monoclinic zirconia, Cl-F pair (Cl_O–F_O), charge +1, spin 1/2, on the O site with 3 Zr at a mean 2.09 Å and the O site with 3 Zr at a mean 2.09 Å, about C1 symmetry, nucleus: Zr with 7 O at 2.05 to 2.26 Å, 3.23 Å from the atom with the most spin | PBEsol on HSE06 geometries (remark: hardly checked against measurements for such a metal; the orbital term is left out, and may be large; the isotropic part lacks core polarization) | ⁹¹Zr dipolar hyperfine term T (A∥ = a_iso + 2T) -1.54 MHz